| Crystal | Space group | Case | Theory | Remark | Result |
|---|---|---|---|---|---|
| 4H-SiC | - | Fᵢ-S_C, 4H polytype, +1 charge state, C site with 4 Si neighbors at 1.88–1.90 Å | DFT (r2SCAN) | such values missed their lab check | initial-state C 1s core-level binding energy shift relative to the pristine crystal, averaged over 2 atoms at 2.6 Å from the defect center (lower value of 2 inequivalent site types at that distance) 0.10 eV; initial-state C 1s core-level binding energy shift relative to the pristine crystal, averaged over 2 atoms at 2.6 Å from the defect center (higher value of 2 inequivalent site types at that distance) 0.41 eV; initial-state C 1s core-level binding-energy shift relative to the perfect crystal (single atom 3.5 Å from the defect center, lower value of the 2 inequivalent sites at that distance) -0.06 eV; initial-state C 1s core-level binding energy shift relative to the pristine crystal, averaged over 2 atoms at 3.5 Å from the defect center (higher value of 2 inequivalent site types at that distance) 0.64 eV; initial-state C 1s core-level shift (CLS) in binding energy vs. pristine bulk, mean over 2 atoms 3.9 Å from the defect centre 0.62 eV; initial-state C 1s core-level binding energy shift relative to the pristine crystal for an atom 4.1 Å from the defect center 0.58 eV |
| C | Fd-3m | Rh_C, in the q = -1 charge state | DFT (r2SCAN) | such values missed their lab check; the ground state's spin is unsure; one k-point can split like atoms by about 0.3 eV | initial-state C 1s core-level binding energy shift relative to the pristine crystal, averaged over 2 atoms at 2.6 Å from the defect center (higher value of 2 inequivalent site types at that distance) -0.75 eV; initial-state C 1s core-level binding-energy shift relative to the perfect crystal (single atom 2.7 Å from the defect center, lower value of the 2 inequivalent sites at that distance) -1.11 eV; initial-state C 1s core-level binding energy shift relative to the pristine crystal, averaged over 3 atoms at 2.7 Å from the defect center (higher value of 2 inequivalent site types at that distance) -0.88 eV; initial-state C 1s core-level binding energy shift relative to the pristine crystal for an atom 3.9 Å from the defect center -1.05 eV; initial-state C 1s core-level binding energy shift relative to the pristine crystal for an atom 4.0 Å from the defect center -0.95 eV |